| compound | system | functional | remark | result |
|---|---|---|---|---|
| nitrogen-containing SiO2 on the (001) surface of silicon | Si atom (bonded to 1 N at 1.63 Å and 3 O at 1.64 to 1.67 Å; 1.6 Å from the defect's centre; 2.2 Å into the amorphous SiO2 from the interface) at an N dangling bond (backed by two Si) (charge -1; 1.8 Å into the amorphous SiO2 from the interface) in a stack | HSE06 ΔSCF | atoms' shifts narrowly missed their lab check; one small model of the interface; the frozen core made Si's shifts 12% too large in test molecules; includes this model's interface dipole | Si 2p CLS vs. the average BE inside defect-free Si 1.70 eV |
| B3-type Al0.67Sc0.33N with Y at 16.7% cation-site occupancy | stress-free, one quasi-random Al24Sc16Y8N48 cell | HSE06 on r2SCAN+rVV10 geometries | not checked against measurements | ΔE_v relative to wurtzite (anion alignment) -0.06 eV; LUMO level relative to the wurtzite phase's LUMO, aligned at the anions -0.50 eV |
| gas-phase reaction WF5(OEt) → WF5 + OEt | - | PBE0-D3(BJ) | not checked against measurements | bond-breaking enthalpy at 298 K 367.8 kJ mol⁻¹; ΔS(298 K, 1 bar) for the reaction 201 J/(mol K) |
| reaction MoBr4(g) + CH3OH(g) → Mo(s) + CO(g) + 4 HBr(g) | - | ωB97M(2) with measured sublimation enthalpies | the same calculation in ωB97M-V missed its lab check | ΔH(298 K) of reaction 1.13 eV |
| SiMe3Cl adsorbed on bare Si(100), with buckled dimers (p(2×2)) | coverage 0.85 per nm², reacted: split into SiC3H9 (on Si) and Cl (on Si), 1 Si-Cl bond opened | r2SCAN+rVV10 | this method missed its lab check; other products may be lower | reactive adsorption energy E_ads vs. gas-phase adsorbate (more negative = stronger binding) -2.34 eV |
| a 2-atom Mo cluster on TiN(111), with a full layer of NH in the places of the next N | unreacted with the surface | PBEsol | the same calculation in r2SCAN+rVV10 missed its lab check; rests on an intact structure that is metastable against reacting with the surface; an idealized termination | energy of the heaped or upright form less the flat-lying form 1.22 eV |
| F-terminated m-HfO2(-111) (18.3 F nm⁻²) | N atom (bonded to 2 C and Hf, and to Hf of the surface; N-C 1.47 to 1.48 Å, N-Hf 2.30 Å, N-surface Hf 2.45 Å) of intact adsorbed Hf(NMe2)4, coverage 0.76 per nm² | PBEsol ΔSCF on r2SCAN+rVV10 geometries | its lab check passed, but had no case like this; the surface is metastable, as it has a lower form; a bond of the surface opens | N 1s core ionization energy (relative to the vacuum level of the surface with no adsorbate, calibrated using one experimental peak) 404.95 eV |
| gas-phase dissociative electron attachment e⁻ + Bi(vinyl) → Bi⁻ + C2H3 | - | CCSD(T)//ωB97X-D3(BJ) | not checked against measurements | 0 K thermochemical threshold energy 1.00 eV |
| adlayer of tmm on Ru(10-11) | 0.93 nm² cell, tmm: trimethylenemethane | rev-vdW-DF2 | a forced packing, past saturation | φ (coverage 5.4 nm⁻²) 4.15 eV; q_Bader per adsorbate (average, 5.4 nm⁻²) -0.43 e |
| amorphous Si3N4 film surface with NH2 and NH site densities of 4.3 and 4.3 nm⁻², respectively | reaction [C4H7O2]* + Hf(NMe2)4 → NMe2* + [C4H7O2]Hf(NMe2)3 (Hf(NMe2)4 = tetrakis(dimethylamido)hafnium) at a full inhibitor layer of butanoic acid (bound by nPrCOOH + NH2* → C4H7O2* + NH3; 4.3 per nm²), less one molecule per cell,, 1.16 nm² cell | rev-vdW-DF2//r2SCAN+rVV10 | not checked against measurements; a higher saddle may lie on the way; its edge-sharing tetrahedra may be unusually reactive; one patch of a glass that a learned potential made; the slab has a lower form | E_TS − E(separated reactants) 2.40 eV; activation energy from the adsorbed state 3.07 eV |
| amorphous Al2O3 film surface with an areal OH density of 7.2/nm² | reaction O-H* + MoO2Cl2 → O-MoO2Cl* + HCl at a full inhibitor layer of aniline (bound by aniline + OH* → C6H6N* + H2O; 4.5 per nm²), less one molecule per cell,, 1.11 nm² cell | optB88-vdW//r2SCAN+rVV10 | not checked against measurements; from a constrained structure, not a true saddle; one patch of a glass that a learned potential made; the slab has a lower form | E_TS − E(separated reactants) -0.06 eV; activation energy from the adsorbed state 0.62 eV |
| t-HfO2 (101) slab in vacuum (P42/nmc, 6 cation layers) | indexed on a 3.6 × 3.6 × 5.2 Å cell, bare, doped with 1 Be for Hf and 1 O vacancy per 45 Å² cell, dopants in the second cation layer | LDA on r2SCAN+rVV10 geometries | not checked against measurements; the doped film is only metastable | solution energy (taking up wurtzite BeO and giving off monoclinic HfO2) 1.476 eV per Be; doping-induced change in the vacuum level difference (dopant-side surface minus opposite surface) -0.79 eV |
| isolated system of one neutral boron atom and one neutral phosphorus atom | lowest electronic state found, the interaction energy over the bare nuclei's repulsion | scalar-relativistic r2SCAN | not checked against measurements | Coulomb screening factor for atoms 0.07 Å apart 0.632; Coulomb screening factor for atoms 0.1 Å apart 0.537; Coulomb screening factor for atoms 0.125 Å apart 0.472; Coulomb screening factor for atoms 0.15 Å apart 0.419; Coulomb screening factor for atoms 0.2 Å apart 0.340; Coulomb screening factor for atoms 0.25 Å apart 0.282 |
| hexagonal GaN | O at an interstitial site, neutral, 1e20 defects/cm³ | PBEsol (partly with r2SCAN force constants) + T-matrix and Boltzmann transport | the same calculation in r2SCAN missed its lab check; rough, as an atom is too loosely held to be harmonic | mode-averaged phonon-defect scattering rate at 1 THz with only the interatomic force constants (IFCs) perturbed 0.59 ns⁻¹; mode-averaged phonon-defect scattering rate at 1.5 THz with only the interatomic force constants (IFCs) perturbed 4.0 ns⁻¹; mode-averaged phonon-defect scattering rate at 2 THz with only the interatomic force constants (IFCs) perturbed 21 ns⁻¹; mode-averaged phonon-defect scattering rate at 3 THz with only the interatomic force constants (IFCs) perturbed 88 ns⁻¹; mode-averaged phonon-defect scattering rate at 4 THz with only the interatomic force constants (IFCs) perturbed 59 ns⁻¹; mode-averaged phonon-defect scattering rate at 6 THz with only the interatomic force constants (IFCs) perturbed 30 ns⁻¹ |
| exchange reaction NbF5(g) + AlH(CH3)2(g) → NbHF4(g) + Al(CH3)2F(g) | - | PBE0-D3(BJ)//ωB97X-D3(BJ) | not checked against measurements | H(products) − H(reactants) at 298 K -33.1 kJ mol⁻¹ |
| reaction PtF2(g) + e⁻ → PtF⁺(g) + F(g) + 2e⁻ | - | ωB97M-V//ωB97X-D3(BJ) | not checked against measurements; a ground state's spin is unsure | 0 K thermochemical threshold energy 14.23 eV |
| the first transition state in the aqueous cleavage of the Sn-O bond of Sn(OH)3-OGa(OH)2(H2O) (a cluster model of an oxide of In, Ga, Zn or Sn, such as IGZO or ITO) by HCl | 3 further explicit waters, etchant at 1 mol/L, its parts already together, a path on which the metal first binds the new group; at this point: Sn-Cl forms | B3LYP-D4/C-PCM | - | d(Sn–O) for the bond to the leaving group 1.963 angstrom; imaginary frequency (absolute value) 65 cm⁻¹; interatomic distance r(Sn-Cl) for the developing bond 3.149 angstrom; angle between the forming bond and the leaving-group bond 80 deg |
| clean (001) surface of monoclinic WO3 | ordered monolayer of the thiol C6H5F9S (R-SH → RS* + H*, R = 1H,1H,2H,2H-perfluorohexyl, H* on a surface anion), 1.84 molecules per nm², 1 per cell | BEEF-vdW on rev-vdW-DF2 geometries | this kind of calculation missed its lab check; such changes were mostly too negative; protons moved, so the layer isn't quite the equation's product | coating-induced work function change Δφ from the vacuum level shift under flat-band conditions -0.44 eV |
| perovskite SrTiO3 supercell of 8 formula units with 1 Ti replaced by In and 1 H added interstitially | lowest arrangement found, stress-free, space group P1, pseudocubic axes a ≤ b ≤ c | LDA | not checked against measurements; omits the quantum motion that keeps real SrTiO3 non-polar; includes local shifts around the defects | avg. Ti polar shift ∥ a 0.035 angstrom; average b-axis polar displacement of titanium atoms 0.002 angstrom; average Ti polar off-centering along c 0.086 angstrom |
| amorphous InGaZnO4 (a-InGaZnO4) | O atom (bonded to 1 In, 2 Ga and 1 Zn; 2.65 Å from the defect) at an O vacancy holding two H (charge +2; as one H on metal and a hydroxyl; the missing O was bonded to 2 Ga and 1 Zn; nearest metals Ga at 2.0 Å, Zn at 2.1 Å, Ga at 2.5 Å, Ga at 3.1 Å and In at 3.4 Å) | r²SCAN | not checked against measurements; a learned potential made the glass; without the cell's charged background, about 0.2 eV higher per unit of positive charge; with the core hole its sign may differ | initial-state ΔBE(O 1s) vs. the O mean in the defect-free film 0.54 eV; O 1s binding energy shift in the initial-state approximation, relative to the same atom without the defect 0.21 eV |
| C2F4 adsorbed on bare Cu(111) | coverage 1.14 per nm², intact | r2SCAN+rVV10 | - | shortest C-Cu bond length between adsorbate and surface 1.98 angstrom; largest change in carbon-carbon bond length on adsorption 0.204 angstrom; largest change in C–F bond distance upon adsorption 0.104 angstrom |
| non-crystalline In–Ga–Zn oxide with [In]:[Ga]:[Zn] = 2:1:3 | O vacancy (charge +1; the missing O was bonded to 2 In and 2 Zn; nearest metals In at 1.8 Å, Zn at 1.8 Å, Zn at 2.4 Å, In at 2.4 Å and Zn at 3.7 Å) | r²SCAN | not checked against measurements; a learned potential made the glass; it may ionize in a larger cell; this form is never the stable one in HSE06 | rms EPR linewidth ΔB_rms (whole pattern, In, Ga and H hyperfine structure) 330.6 mT; rms width of the whole ESR spectrum from In, Ga and H hyperfine coupling with the dominant nucleus omitted 20.8 mT; PR_spin (fraction of cell, ≈160 atoms) 0.052 |
| reaction Ni(cyclo[CCHCHCHCH])* → Ni* + cyclo[CCHCHCHCH]* on Ni/Si-terminated NiSi(111) | - | RPBE//rev-vdW-DF2 | this method puts whole depositions too far uphill | reaction energy with each species adsorbed separately 0.15 eV |
| gas-phase dissociation PdCp⁻ (rearranged) → Pd + Cp⁻ | - | ωB97M-V//ωB97X-D3(BJ) | not checked against measurements | dissociation energy at 0 K 1.15 eV |